gas-phase dissociation CuCp2⁺ (rearranged) → CuCp⁺ + Cp by ωB97M-V//ωB97X-D3(BJ) (remark: not checked against measurements) => reaction energy for dissociation at 0 K 3.27 eV
the gas-phase dissociation InH2(NHtBu)⁻ → InH(NHtBu) + H⁻ by ωB97M-V//ωB97X-D3(BJ) (remark: not checked against measurements) => reaction energy for dissociation at 0 K 2.71 eV
gas-phase dissociation ZnMe(OPh)⁺ → ZnMe⁺ + OPh by ωB97M-V//ωB97X-D3(BJ) (remark: not checked against measurements) => reaction energy for dissociation at 0 K 2.87 eV
the gas-phase dissociation SnMe3(OPh)⁻ → SnMe3 + OPh⁻ by ωB97M-V//ωB97X-D3(BJ) (remark: not checked against measurements) => reaction energy for dissociation at 0 K 0.87 eV
reaction SiCl2(NH2)2⁺(g) → SiCl2(NH2)(g) + NH2⁺(g) by ωB97M-V//ωB97X-D3(BJ) (remark: not checked against measurements) => reaction energy for dissociation at 0 K 6.47 eV
gas-phase dissociation CF3CF2CH3⁻ (much stretched) → C2F5⁻ + CH3, parent molecule: 1,1,1,2,2-pentafluoropropane by ωB97M-V//ωB97X-D3(BJ) (remark: not checked against measurements; the ion is at best metastable) => reaction energy for dissociation at 0 K 1.42 eV
gas-phase dissociation C5F12⁻ (much stretched) → n-C4F9⁻ + CF3, parent molecule: perfluoropentane by ωB97M-V//ωB97X-D3(BJ) (remark: not checked against measurements) => reaction energy for dissociation at 0 K 1.95 eV
gas-phase dissociation GaMe2F⁻ → GaMe2⁻ + F by ωB97M-V//ωB97X-D3(BJ) (remark: not checked against measurements) => reaction energy for dissociation at 0 K 4.99 eV
the gas-phase dissociation SnCl2(OMe2)⁻ (in loosely held pieces) → SnCl2⁻ + Me2O by ωB97M-V//ωB97X-D3(BJ) (remark: not checked against measurements) => reaction energy for dissociation at 0 K 0.26 eV
gas-phase dissociation S2F10⁺ → SF5⁺ + SF5, parent molecule: disulfur decafluoride by ωB97M-V//ωB97X-D3(BJ) (remark: not checked against measurements) => reaction energy for dissociation at 0 K 0.02 eV
the gas-phase dissociation SnMe(CF3)⁻ → SnMe + CF3⁻ by ωB97M-V//ωB97X-D3(BJ) (remark: not checked against measurements) => reaction energy for dissociation at 0 K 2.16 eV
the gas-phase dissociation SnMe2(iPr)⁺ → SnMe2⁺ + iPr by ωB97M-V//ωB97X-D3(BJ) (remark: not checked against measurements) => reaction energy for dissociation at 0 K 2.78 eV
gas-phase dissociation TaF5(py)⁺ → TaF4(py)⁺ + F, py: pyridine by ωB97M-V//ωB97X-D3(BJ) (remark: not checked against measurements) => reaction energy for dissociation at 0 K 2.06 eV
the gas-phase dissociation InMe2(OPh)⁺ → InMe(OPh)⁺ + CH3 by ωB97M-V//ωB97X-D3(BJ) (remark: not checked against measurements) => reaction energy for dissociation at 0 K 2.25 eV
the gas-phase dissociation ScCl3(SMe2)⁻ → ScCl2(SMe2)⁻ + Cl by ωB97M-V//ωB97X-D3(BJ) (remark: not checked against measurements; a ground state's spin is unsure) => reaction energy for dissociation at 0 K 5.72 eV
reaction WCl5(C2H4)⁺(g) → WCl4(C2H4)(g) + Cl⁺(g) by ωB97M-V//ωB97X-D3(BJ) (remark: not checked against measurements; far from the other functionals; a ground state's spin is unsure) => reaction energy for dissociation at 0 K 6.98 eV